Relaxed structures from a DFT study of one NO molecule in amorphous TiSi2O6

They can include metastable forms, forms that only their symmetry keeps from distorting, and reference structures, such as a clean host or a free molecule. Many lattices were held, and may come from another functional. Learned potentials proposed many of the starting structures, and made any amorphous part.

A cell of the film with one added NO (1 N, 73 O, 24 Si and 12 Ti atoms, net moment 1 μB), relaxed in r2SCAN+rVV10:
110
Lattice="11.7657 0.1765 -0.2044 0.1759 11.9293 0.0032 -0.2019 0.0015 11.8138" pbc="T T T"
O 9.072 7.576 0.147
O 11.725 0.513 0.414
Si 7.578 8.233 0.476
O 7.05 2.27 0.555
O 10.153 10.552 0.649
O 3.503 2.367 0.753
O 9.755 2.528 0.882
Si 4.867 7.328 1.085
O 6.496 7.299 1.23
O 4.355 8.862 1.159
O 7.607 9.656 1.234
Ti 11.562 2.108 1.28
Ti 3.05 10.085 1.366
Si 8.352 2.094 1.507
O 8.302 0.472 1.891
Ti 8.896 10.697 1.908
Si 2.84 2.909 2.12
O 2.588 4.524 2.059
O 1.56 9.297 2.074
O 4.255 6.522 2.321
O 1.42 2.218 2.363
O 3.755 11.384 2.409
O 8.112 2.919 2.882
O 11.135 8.31 2.928
Si 2.949 5.809 2.953
O 1.701 6.839 3.033
O 10.917 1.545 3.074
O 3.981 2.627 3.24
Si 1.002 8.282 3.2
O 9.074 9.814 3.691
O 6.429 10.813 3.656
O 8.871 7.199 3.89
Si 9.947 8.398 4.024
Ti 4.621 11.17 3.959
O 6.309 1.845 4.383
Si 7.835 2.341 4.362
O 3.34 5.37 4.451
Si 10.511 1.137 4.556
Si 4.731 2.154 4.582
O 3.966 9.649 4.611
O 8.853 1.111 4.703
O 1.282 8.942 4.672
O 5.951 5.623 4.905
Ti 7.371 6.792 4.941
Ti 7.457 10.109 4.898
O 11.145 11.498 4.869
O 4.123 0.703 5
O 6.75 8.458 5.143
O 8.108 3.539 5.43
Si 4.548 4.984 5.455
O 10.596 8.649 5.511
O 4.631 3.374 5.639
O 11.047 2.027 5.823
Ti 0.216 9.967 5.845
Ti 3.034 9.3 6.156
O 6.96 11.2 6.271
O 8.287 6.304 6.403
O 1.764 10.574 6.491
Ti 8.535 4.541 6.846
O 2.536 7.662 6.784
O 4.138 5.584 6.893
O 8.594 9.466 6.928
O 10.303 4.29 7.266
O 4.287 9.753 7.349
O 1.475 5.31 7.394
Si 2.8 6.243 7.529
Ti 10.121 8.549 7.625
Si 7.631 10.592 7.631
Ti 10.937 2.221 7.651
O 10.874 6.938 7.696
O 11.481 9.885 7.677
O 11.398 0.53 8.145
O 7.273 4.375 8.111
Ti 11.671 5.34 8.075
O 9.289 2.148 8.433
O 8.511 11.663 8.422
O 6.544 9.954 8.608
Si 4.956 9.803 8.818
O 0.327 3.02 8.956
Si 0.266 10.868 8.96
O 3.093 6.428 9.112
O 1.863 10.858 9.13
Si 8.527 1.04 9.349
O 9.465 8.54 9.339
O 5.696 6.11 9.367
Si 7.033 5.231 9.463
O 8.328 6.21 9.64
O 4.557 8.49 9.642
O 4.423 11.077 9.657
O 7.119 1.657 9.815
Si 4.407 6.914 9.91
O 0.188 5.181 10.078
O 11.363 10.725 10.195
Si 2.945 11.481 10.164
O 2.699 1.152 10.266
Si 8.537 7.66 10.325
O 4.86 2.671 10.547
Si 0.738 3.67 10.453
O 2.372 3.696 10.479
O 9.347 0.568 10.659
O 6.975 4.2 10.691
O 7.071 8.364 10.676
Si 6.437 2.683 10.867
Si 3.318 2.477 10.969
N 1.038 8.066 10.99
Si 10.646 11.573 11.379
O 4.224 6.657 11.496
O 0.164 7.628 11.618
O 2.586 10.834 11.596
O 0.138 2.99 11.759

A cell of the film with one added NO (1 N, 73 O, 24 Si and 12 Ti atoms, net moment 1 μB), relaxed in r2SCAN+rVV10:
110
Lattice="11.7657 0.1765 -0.2044 0.1759 11.9293 0.0032 -0.2019 0.0015 11.8138" pbc="T T T"
O 9.023 7.444 0.306
O 11.723 0.573 0.427
Si 7.577 8.266 0.409
O 7.024 2.142 0.49
O 10.184 10.561 0.549
O 3.573 2.46 0.741
O 9.715 2.533 0.845
Si 4.773 7.422 1.055
O 6.401 7.396 1.081
O 4.261 8.952 1.176
O 7.595 9.699 1.151
Ti 11.552 2.192 1.274
Ti 2.917 10.135 1.375
Si 8.323 2.07 1.463
N 11.211 5.487 1.538
Ti 8.936 10.689 1.802
O 8.335 0.454 1.888
O 1.462 9.27 2.045
Si 2.867 2.948 2.107
O 2.595 4.562 2.071
O 11.172 4.514 2.179
O 1.455 2.235 2.309
O 4.221 6.608 2.318
O 3.535 11.456 2.443
O 8.021 2.914 2.819
O 11.079 8.297 2.922
O 10.927 1.617 3.047
Si 2.941 5.855 2.957
O 1.658 6.842 3.054
O 3.992 2.656 3.243
Si 0.939 8.28 3.206
O 8.997 9.796 3.582
O 6.229 10.913 3.614
O 8.853 7.176 3.881
Si 9.892 8.408 4.012
Ti 4.441 11.242 3.97
Si 7.809 2.376 4.326
O 6.293 1.858 4.431
Si 10.502 1.18 4.513
O 3.346 5.42 4.451
Si 4.719 2.197 4.605
O 8.852 1.171 4.654
O 1.205 8.962 4.666
O 3.889 9.698 4.654
Ti 7.379 10.13 4.68
O 5.965 5.647 4.846
O 11.106 11.53 4.8
O 4.069 0.771 5.048
Ti 7.391 6.792 4.969
O 6.792 8.492 5.123
O 8.096 3.583 5.38
Si 4.568 5.038 5.436
O 10.471 8.768 5.492
O 4.626 3.431 5.646
O 11.061 2.053 5.779
Ti 0.12 9.991 5.823
Ti 2.953 9.331 6.191
O 7.398 11.033 6.218
O 8.283 6.26 6.414
O 1.687 10.603 6.471
O 2.463 7.664 6.745
Ti 8.529 4.505 6.851
O 4.205 5.686 6.867
O 10.31 4.271 7.234
O 1.567 5.257 7.378
O 4.182 9.755 7.425
Si 2.828 6.273 7.495
O 10.951 6.878 7.548
O 8.572 9.08 7.475
Ti 10.929 2.243 7.598
O 11.486 9.895 7.683
Si 7.755 10.462 7.707
Ti 10.233 8.467 7.877
O 11.4 0.555 8.075
O 7.258 4.395 8.119
Ti -0.037 5.123 8.213
O 9.252 2.126 8.33
O 8.658 11.557 8.454
O 6.46 10.187 8.575
O 0.334 3.028 8.921
Si 4.925 9.861 8.854
Si 0.279 10.912 8.913
O 3.136 6.516 9.064
O 1.875 10.909 9.08
Si 8.558 1.008 9.293
Si 7.06 5.195 9.514
O 5.725 6.085 9.51
O 7.115 1.572 9.734
O 8.389 6.124 9.724
O 9.94 8.242 9.664
O 4.707 8.508 9.685
O 4.374 11.082 9.755
Si 4.424 6.944 9.925
O 0.21 5.206 10.014
O 11.404 10.799 10.16
Si 2.887 11.505 10.193
O 2.644 1.17 10.324
Si 0.749 3.695 10.413
O 2.386 3.719 10.446
O 4.861 2.616 10.47
Si 8.733 7.527 10.454
O 9.4 0.652 10.626
O 7.339 8.431 10.581
O 7.012 4.098 10.684
Si 6.437 2.588 10.804
Si 3.327 2.502 10.954
Si 10.688 11.641 11.341
O 4.079 6.735 11.493
O 2.441 10.828 11.586
O 0.132 3.031 11.716

A cell of the film with one added NO (1 N, 73 O, 24 Si and 12 Ti atoms, net moment 1 μB), relaxed in r2SCAN+rVV10:
110
Lattice="11.7657 0.1765 -0.2044 0.1759 11.9293 0.0032 -0.2019 0.0015 11.8138" pbc="T T T"
O 9.019 7.458 0.309
O 11.724 0.579 0.432
Si 7.573 8.281 0.404
O 7.027 2.14 0.494
O 10.187 10.562 0.55
O 3.574 2.464 0.738
O 9.715 2.552 0.852
Si 4.77 7.425 1.057
O 6.397 7.411 1.076
O 7.589 9.717 1.141
O 4.246 8.949 1.191
Ti 11.565 2.205 1.29
Ti 2.907 10.139 1.379
Si 8.326 2.076 1.468
O 11.077 5.434 1.464
Ti 8.938 10.694 1.8
O 8.347 0.46 1.893
O 1.448 9.28 2.048
Si 2.876 2.95 2.108
N 11.144 4.455 2.078
O 2.589 4.562 2.074
O 1.47 2.229 2.321
O 4.23 6.598 2.317
O 3.534 11.46 2.442
O 8.02 2.918 2.825
O 11.079 8.275 2.922
Si 2.945 5.855 2.958
O 1.667 6.849 3.048
O 10.933 1.61 3.051
O 4.009 2.665 3.238
Si 0.937 8.279 3.205
O 8.998 9.79 3.575
O 6.231 10.915 3.617
O 8.848 7.171 3.884
Si 9.89 8.402 4.01
Ti 4.441 11.244 3.968
Si 7.811 2.379 4.332
O 6.297 1.858 4.441
Si 10.504 1.178 4.517
O 3.347 5.421 4.452
Si 4.723 2.2 4.605
O 8.854 1.174 4.657
O 1.2 8.961 4.667
O 3.885 9.701 4.651
Ti 7.385 10.13 4.678
O 5.965 5.648 4.85
O 11.102 11.527 4.806
O 4.065 0.775 5.042
Ti 7.389 6.793 4.976
O 6.793 8.495 5.126
O 8.098 3.586 5.385
Si 4.568 5.039 5.438
O 10.466 8.767 5.489
O 4.624 3.433 5.648
O 11.064 2.054 5.78
Ti 0.117 9.988 5.826
Ti 2.951 9.332 6.189
O 7.415 11.031 6.217
O 8.283 6.262 6.421
O 1.685 10.601 6.471
O 2.462 7.664 6.743
Ti 8.53 4.508 6.857
O 4.206 5.688 6.869
O 10.31 4.271 7.239
O 1.568 5.257 7.378
O 4.181 9.755 7.423
Si 2.829 6.276 7.496
O 8.574 9.076 7.483
Ti 10.932 2.242 7.599
O 10.954 6.877 7.551
O 11.485 9.894 7.686
Si 7.761 10.462 7.709
Ti 10.234 8.464 7.884
O 11.402 0.554 8.074
O 7.259 4.397 8.125
Ti -0.034 5.122 8.215
O 9.254 2.124 8.332
O 8.664 11.554 8.461
O 6.459 10.193 8.569
O 0.341 3.027 8.915
Si 4.926 9.862 8.851
Si 0.279 10.912 8.915
O 3.135 6.52 9.065
O 1.875 10.908 9.08
Si 8.563 1.006 9.297
Si 7.06 5.195 9.521
O 5.723 6.082 9.518
O 7.119 1.57 9.737
O 8.387 6.126 9.732
O 9.945 8.238 9.67
O 4.712 8.508 9.682
O 4.374 11.081 9.755
Si 4.423 6.946 9.926
O 0.214 5.201 10.015
O 11.404 10.802 10.162
Si 2.887 11.504 10.193
O 2.646 1.169 10.325
Si 0.759 3.69 10.408
O 2.397 3.719 10.436
O 4.866 2.61 10.47
Si 8.732 7.532 10.458
O 9.402 0.657 10.633
O 7.34 8.44 10.575
O 7.014 4.096 10.689
Si 6.441 2.586 10.807
Si 3.331 2.5 10.951
Si 10.694 11.647 11.346
O 4.074 6.743 11.494
O 2.442 10.825 11.585
O 0.151 3.02 11.711

A cell of the film with one added NO (1 N, 73 O, 24 Si and 12 Ti atoms, net moment 1 μB), relaxed in r2SCAN+rVV10:
110
Lattice="11.7657 0.1765 -0.2044 0.1759 11.9293 0.0032 -0.2019 0.0015 11.8138" pbc="T T T"
O 9.077 7.593 0.133
O 11.73 0.527 0.395
O 7.048 2.282 0.541
Si 7.58 8.235 0.478
O 10.15 10.575 0.661
O 3.51 2.378 0.768
O 9.754 2.522 0.878
Si 4.88 7.317 1.091
O 6.509 7.297 1.245
O 4.357 8.846 1.185
O 7.605 9.66 1.229
Ti 11.562 2.109 1.285
Ti 3.06 10.08 1.381
Si 8.346 2.098 1.499
O 8.281 0.48 1.887
Ti 8.885 10.707 1.911
Si 2.832 2.905 2.134
O 2.561 4.516 2.077
O 1.562 9.285 2.063
O 4.26 6.49 2.309
O 1.425 2.191 2.376
O 3.767 11.39 2.409
O 8.108 2.926 2.874
O 11.14 8.307 2.93
Si 2.949 5.801 2.958
O 1.711 6.842 3.045
O 10.911 1.54 3.073
Si 1.006 8.283 3.202
O 3.978 2.637 3.251
O 9.076 9.816 3.689
O 6.438 10.811 3.653
O 8.871 7.203 3.886
Si 9.949 8.4 4.021
Ti 4.634 11.172 3.958
O 6.311 1.846 4.376
Si 7.835 2.344 4.354
O 3.345 5.368 4.456
Si 10.501 1.137 4.556
Si 4.737 2.159 4.585
O 3.968 9.655 4.606
O 8.843 1.103 4.689
O 1.285 8.953 4.67
O 5.953 5.629 4.917
Ti 7.375 6.795 4.943
Ti 7.463 10.11 4.904
O 11.143 11.501 4.874
O 4.123 0.707 4.997
O 6.751 8.46 5.144
O 8.117 3.54 5.422
Si 4.55 4.985 5.462
O 10.597 8.649 5.51
O 4.644 3.375 5.645
O 11.019 2.032 5.821
Ti 0.215 9.971 5.848
Ti 3.037 9.309 6.154
O 6.943 11.209 6.265
O 8.299 6.308 6.401
O 1.765 10.581 6.492
Ti 8.551 4.54 6.838
O 2.545 7.669 6.782
O 4.129 5.577 6.9
O 8.589 9.488 6.906
O 2.087 2.029 7.063
O 10.317 4.304 7.263
O 4.291 9.773 7.343
O 1.467 5.326 7.412
N 2.944 1.348 7.463
Si 2.799 6.251 7.535
Ti 10.11 8.554 7.614
Si 7.628 10.609 7.622
Ti 10.966 2.228 7.652
O 10.869 6.951 7.711
O 11.474 9.89 7.675
O 7.285 4.378 8.101
Ti 11.671 5.353 8.105
O 11.42 0.537 8.157
O 9.312 2.152 8.424
O 8.513 11.68 8.405
O 6.548 9.969 8.609
Si 4.958 9.822 8.813
O 0.291 3.06 9.005
Si 0.262 10.864 8.967
O 3.097 6.445 9.115
O 1.859 10.832 9.143
Si 8.537 1.052 9.337
O 5.701 6.132 9.333
O 9.429 8.556 9.319
Si 7.027 5.239 9.447
O 8.325 6.21 9.641
O 4.554 8.51 9.634
O 4.422 11.095 9.653
O 7.13 1.677 9.799
Si 4.418 6.931 9.9
O 0.206 5.225 10.108
O 11.353 10.715 10.196
Si 2.94 11.468 10.171
O 2.666 1.136 10.311
Si 8.521 7.667 10.315
O 4.848 2.636 10.539
Si 0.735 3.708 10.489
O 2.372 3.691 10.487
O 9.347 0.57 10.65
O 6.935 4.212 10.677
O 7.051 8.355 10.681
Si 6.427 2.685 10.853
Si 3.309 2.468 10.985
Si 10.645 11.577 11.375
O 4.254 6.668 11.487
O 2.601 10.788 11.595
O 0.145 3.033 11.803

A cell of the film with one added NO (1 N, 73 O, 24 Si and 12 Ti atoms, net moment 1 μB), relaxed in r2SCAN+rVV10:
110
Lattice="11.7657 0.1765 -0.2044 0.1759 11.9293 0.0032 -0.2019 0.0015 11.8138" pbc="T T T"
O 0.351 3.087 0.043
O 9.099 7.603 0.146
O 11.743 0.558 0.365
O 7.049 2.297 0.536
Si 7.598 8.237 0.49
O 10.161 10.606 0.652
O 3.487 2.349 0.771
O 9.75 2.528 0.883
Si 4.904 7.305 1.092
O 4.363 8.829 1.178
O 7.622 9.668 1.23
Ti 11.559 2.116 1.292
O 6.531 7.302 1.267
Ti 3.073 10.069 1.377
Si 8.341 2.1 1.497
O 8.265 0.48 1.871
Ti 8.9 10.717 1.91
Si 2.822 2.894 2.136
O 2.569 4.508 2.067
O 1.571 9.283 2.062
O 4.276 6.473 2.303
O 1.413 2.193 2.407
O 3.78 11.372 2.412
O 8.102 2.912 2.883
Si 2.96 5.791 2.949
O 11.151 8.3 2.93
O 1.726 6.838 3.032
O 10.89 1.494 3.053
O 3.972 2.627 3.249
Si 1.017 8.275 3.197
O 9.084 9.806 3.688
O 6.444 10.79 3.657
O 8.883 7.19 3.883
Si 9.956 8.39 4.019
Ti 4.643 11.159 3.964
O 6.295 1.827 4.373
Si 7.824 2.309 4.354
O 3.351 5.358 4.449
Si 10.475 1.098 4.536
Si 4.723 2.143 4.585
O 3.979 9.64 4.612
O 8.817 1.048 4.663
O 1.296 8.939 4.669
O 5.958 5.605 4.917
Ti 7.389 6.767 4.941
Ti 7.471 10.092 4.908
O 11.144 11.476 4.87
O 4.11 0.692 4.999
O 6.774 8.436 5.154
O 8.119 3.483 5.442
Si 4.551 4.97 5.46
O 10.603 8.64 5.511
O 4.627 3.358 5.65
O 10.968 2.017 5.788
Ti 0.224 9.953 5.845
Ti 3.048 9.299 6.159
O 6.936 11.192 6.263
O 8.315 6.259 6.386
O 1.774 10.571 6.489
Ti 8.58 4.497 6.841
O 2.549 7.661 6.786
O 4.128 5.563 6.897
O 8.6 9.495 6.915
N 1.698 2.138 7.087
O 10.36 4.307 7.236
O 4.303 9.759 7.349
O 2.564 1.42 7.366
O 1.475 5.326 7.448
Si 2.812 6.249 7.545
Ti 11.014 2.242 7.621
Ti 10.118 8.559 7.624
Si 7.632 10.616 7.624
O 10.865 6.952 7.726
O 11.486 9.89 7.674
O 11.439 0.544 8.141
O 7.323 4.374 8.119
Ti 11.678 5.362 8.139
O 9.343 2.162 8.387
O 8.504 11.707 8.393
O 6.56 9.973 8.62
Si 4.969 9.828 8.819
Si 0.273 10.872 8.958
O 0.251 3.102 9.068
O 3.129 6.452 9.119
O 1.869 10.835 9.14
Si 8.551 1.085 9.313
O 5.737 6.168 9.296
O 9.44 8.567 9.33
Si 7.048 5.255 9.447
O 4.429 11.114 9.637
O 8.354 6.211 9.658
O 4.563 8.528 9.661
O 7.152 1.725 9.783
Si 4.453 6.942 9.898
O 0.229 5.271 10.143
O 11.358 10.731 10.186
Si 2.948 11.474 10.169
O 2.664 1.143 10.292
Si 8.541 7.671 10.328
O 4.846 2.632 10.548
Si 0.734 3.749 10.534
O 2.372 3.699 10.507
O 9.357 0.595 10.628
O 6.907 4.244 10.686
O 7.065 8.346 10.694
Si 6.427 2.706 10.85
Si 3.304 2.466 10.989
Si 10.652 11.604 11.358
O 4.307 6.651 11.482
O 2.622 10.794 11.594

A cell of the film with one added NO (1 N, 73 O, 24 Si and 12 Ti atoms, net moment 1 μB), relaxed in r2SCAN+rVV10:
110
Lattice="11.7657 0.1765 -0.2044 0.1759 11.9293 0.0032 -0.2019 0.0015 11.8138" pbc="T T T"
O 9.079 7.443 0.307
Si 7.62 8.234 0.434
O 7.108 2.107 0.513
O 0.006 0.316 0.641
O 10.24 10.483 0.567
O 3.579 2.357 0.754
O 9.798 2.528 0.884
Si 4.832 7.374 1.068
O 6.46 7.364 1.134
O 4.304 8.902 1.151
O 7.642 9.677 1.161
Ti 11.609 2.103 1.273
Ti 2.965 10.084 1.38
Si 8.404 2.037 1.487
Ti 8.994 10.64 1.825
O 8.431 0.415 1.889
O 2.679 4.519 2.047
Si 2.903 2.901 2.115
O 1.51 9.231 2.067
O 1.471 2.232 2.345
O 4.266 6.579 2.336
O 3.591 11.395 2.457
O 8.087 2.863 2.847
O 11.123 8.24 2.932
Si 2.988 5.805 2.956
O 10.973 1.545 3.057
O 1.705 6.787 3.061
O 4.027 2.596 3.249
Si 0.985 8.22 3.213
O 9.048 9.748 3.608
O 6.289 10.851 3.618
O 8.887 7.132 3.896
Si 9.938 8.353 4.026
Ti 4.498 11.181 3.981
Si 7.856 2.312 4.346
O 6.336 1.801 4.425
O 3.389 5.356 4.448
Si 10.547 1.112 4.525
Si 4.762 2.14 4.607
O 8.894 1.101 4.668
O 1.256 8.896 4.679
O 3.941 9.637 4.664
Ti 7.425 10.088 4.71
O 11.152 11.463 4.811
O 6.004 5.598 4.859
Ti 7.424 6.751 4.98
O 4.118 0.711 5.054
O 6.826 8.449 5.138
O 8.137 3.511 5.41
Si 4.607 4.981 5.44
O 10.529 8.695 5.508
O 4.674 3.374 5.649
O 11.101 1.985 5.793
Ti 0.181 9.929 5.831
Ti 3.014 9.281 6.208
O 7.371 11.019 6.237
O 8.324 6.212 6.422
O 1.743 10.551 6.479
O 2.527 7.622 6.786
Ti 8.582 4.459 6.859
O 4.237 5.621 6.872
O 10.363 4.211 7.242
O 1.597 5.214 7.388
O 8.61 9.073 7.402
O 4.247 9.733 7.427
Si 2.871 6.214 7.516
Ti 10.983 2.18 7.615
O 10.976 6.819 7.589
O 11.534 9.838 7.684
Si 7.779 10.432 7.706
Ti 10.256 8.427 7.839
O 11.461 0.494 8.09
O 7.331 4.336 8.141
Ti 0.001 5.069 8.233
O 9.318 2.07 8.368
O 8.69 11.518 8.459
O 6.517 10.114 8.61
O 0.385 2.968 8.938
Si 4.974 9.803 8.867
Si 0.331 10.844 8.922
O 3.181 6.42 9.091
O 1.926 10.833 9.098
Si 8.603 0.956 9.317
Si 7.118 5.149 9.527
O 5.778 6.03 9.492
O 9.909 8.252 9.623
O 8.436 6.088 9.743
O 4.724 8.439 9.668
O 7.165 1.534 9.757
O 4.424 11.013 9.784
Si 4.476 6.874 9.931
O 0.254 5.139 10.039
O 11.443 10.736 10.165
Si 2.936 11.451 10.201
O 2.705 1.121 10.294
Si 0.799 3.63 10.43
O 4.915 2.569 10.519
O 2.436 3.663 10.469
Si 8.752 7.506 10.457
O 7.334 8.37 10.607
O 9.433 0.583 10.656
O 7.058 4.061 10.704
Si 6.495 2.55 10.832
O 1.155 7.973 10.917
Si 3.372 2.438 10.968
Si 10.727 11.564 11.352
O 4.17 6.665 11.506
O 2.477 10.817 11.61
O 0.187 2.96 11.735
N 0.465 7.399 11.661

A cell of the film with one added NO (1 N, 73 O, 24 Si and 12 Ti atoms, net moment 1 μB), relaxed in r2SCAN+rVV10:
110
Lattice="11.7657 0.1765 -0.2044 0.1759 11.9293 0.0032 -0.2019 0.0015 11.8138" pbc="T T T"
O 8.88 7.573 0.318
Si 7.454 8.425 0.385
O 11.729 0.489 0.457
O 7.103 2.063 0.522
O 10.2 10.483 0.518
O 3.443 2.298 0.683
O 9.777 2.591 0.85
Si 4.642 7.698 0.992
N 5.65 4.685 1.106
O 6.262 7.626 1.103
O 7.53 9.885 1.069
Ti 11.569 2.132 1.244
O 4.161 9.214 1.274
Ti 2.72 10.276 1.426
Si 8.41 2.067 1.488
Ti 8.965 10.679 1.779
O 8.484 0.459 1.919
O 2.653 4.574 1.912
Si 2.837 2.948 2.032
O 6.222 4.754 2.118
O 4.017 6.772 2.136
O 1.34 9.275 2.068
O 1.39 2.345 2.34
O 3.317 11.61 2.488
O 8.088 2.917 2.828
Si 2.849 5.89 2.815
O 10.962 8.267 2.903
O 10.916 1.581 3.028
O 1.506 6.788 2.97
O 3.977 2.664 3.156
Si 0.824 8.236 3.189
O 8.894 9.764 3.54
O 6.11 10.966 3.594
O 8.734 7.156 3.868
Ti 4.321 11.301 3.942
Si 9.779 8.381 3.996
Si 7.79 2.403 4.328
O 3.312 5.476 4.3
O 6.261 1.914 4.382
Si 10.463 1.149 4.489
Si 4.683 2.241 4.541
O 3.738 9.747 4.588
Ti 7.292 10.171 4.623
O 8.818 1.192 4.666
O 1.095 8.874 4.673
O 11.002 11.475 4.746
O 5.892 5.704 4.814
O 4.029 0.83 5.024
Ti 7.303 6.837 4.991
O 6.706 8.549 5.114
Si 4.478 5.091 5.346
O 8.042 3.606 5.393
O 10.347 8.735 5.48
O 4.549 3.487 5.56
Ti 11.778 10.122 5.588
O 11.05 1.999 5.758
Ti 2.872 9.41 6.17
O 7.468 11.063 6.157
O 8.211 6.282 6.424
O 1.559 10.636 6.408
O 4.093 5.731 6.771
Ti 8.484 4.534 6.857
O 2.446 7.773 6.854
O 10.263 4.248 7.23
O 1.464 5.335 7.304
O 4.126 10.019 7.299
Si 2.755 6.308 7.481
O 8.462 9.045 7.484
Ti 10.906 2.206 7.572
O 10.835 6.849 7.628
O 11.414 9.862 7.655
Si 7.746 10.49 7.661
Ti 10.132 8.456 7.891
Ti 11.682 5.28 8.011
O 11.4 0.528 8.068
O 7.235 4.408 8.147
O 9.247 2.088 8.346
O 8.717 11.505 8.442
O 6.399 10.38 8.491
Si 4.926 9.797 8.685
O 0.331 2.999 8.857
Si 0.261 10.865 8.873
O 4.921 8.228 9.004
O 1.86 10.815 9.033
O 3.089 6.395 9.063
Si 8.584 0.948 9.3
Si 7.041 5.125 9.587
O 5.617 5.844 9.74
O 9.822 8.289 9.682
O 7.123 1.456 9.756
O 8.279 6.169 9.78
Si 4.423 6.922 9.799
O 4.287 10.622 9.916
O 0.258 5.138 10.005
O 11.409 10.755 10.132
O 2.856 1.014 10.179
Si 2.875 11.346 10.18
Si 0.784 3.612 10.361
O 2.42 3.57 10.353
O 4.927 2.589 10.544
Si 8.599 7.596 10.466
O 9.43 0.618 10.639
O 7.203 8.512 10.551
O 7.168 3.97 10.694
Si 6.505 2.499 10.835
Si 3.369 2.376 10.9
O 4.005 7.244 11.325
Si 10.707 11.574 11.331
O 2.264 10.88 11.594
O 0.175 2.926 11.66
